Q: What does DFT-PBEsol give for trigonal Al2Hf4CN (P-3m1, #164) ((0001) in-plane biaxial strain of +0.5%)?
A: The near-Fermi-level density of states (DOS, window half-width ≈ 0.2 eV) is 0.360 states/eV per atom, the energy difference ΔE with respect to the unstrained lattice is 0.700 meV atom⁻¹ and the average in-plane stress (tensile positive) is 1.338 GPa.

Task: estimate the r2SCAN+rVV10 result for an isolated sheet of TlI (+6% in-plane biaxial strain).
Answer: average nearest-neighbor distance 3.216 angstrom, distance between the outermost atomic planes 3.310 angstrom, shortest bond length from Tl to its first coordination sphere 3.216 angstrom and distance from thallium to the furthest atom in its first coordination sphere 3.681 angstrom

Task: estimate the r2SCAN0 result for tetragonal HfSrSb2Te2 (P4mm, #99) ((100) in-plane biaxial strain of -2.25%).
Answer: calculated band gap 0.00 eV

Task: estimate the PET-MAD-S 1.6 (machine-learned potential) result for tetragonal Al2AsSb (P-4m2, #115) (remark: without LO-TO splitting).
Answer: top zone-centre optical mode 358 cm-1

Q: What does WC give for rhombohedral NbZr3C4 (R-3m, #166) ((0001) in-plane biaxial strain of +2%)?
A: The near-Fermi-level density of states (DOS, window half-width ≈ 0.2 eV) is 0.283 states/eV per atom.

Q: What does DFT-PBEsol give for orthorhombic PtCo5Fe4 (Cmmm, #65) (uniaxial ε_[001] = +1%, ε⊥ = 0)?
A: The calculated band gap is 0.00 eV.

Q: What does PET-OMat-S (machine-learned potential) give for tetragonal Ag2SrAs2 (P4/nmm, #129)?
A: The heat of formation is -0.44 eV/atom.

Q: What does PBEsol0 give for ScMg2TaO6 (Fm-3m)?
A: The calculated band gap is 3.05 eV.